Crystal	Case	Functional	Result
an intermediate of the gas-phase ligand exchange Nb((CH3)3CN)(N(CH3)2)3 + BCl3 → Nb((CH3)3CN)(N(CH3)2)2Cl + BCl2N(CH3)2	singlet, with both the old and the new bonds	ωB97X-D3(BJ)	scissile Nb–N bond distance 2.33 Å; MBO(Nb–N) for the bond broken during the reaction 0.27; scissile B–Cl bond distance 1.89 Å; MBO(B–Cl) for the bond broken during the reaction 0.95; Nb–Cl distance (bond formed in the reaction) 2.78 Å; Mayer bond index of the Nb-Cl bond that the reaction creates 0.40
gas-phase ligand transfer Nb(N(CH3)2)5 + BH3 -> NbH(N(CH3)2)4 + BH2N(CH3)2	-	ωB97X-D3(BJ)	length of the reacting Nb–N bond in the first reactant 2.03 Å; MBO of the reacting Nb–N bond in reactant 1 0.93; Hirshfeld partial charge on the Nb atom of the first reactant 0.85 e; internuclear distance of the reacting B–H bond in the second reactant 1.20 Å; Mayer bond index for the B-H bond that reacts in the second reactant 0.98; Hirshfeld charge at the B center of the second reactant 0.18 e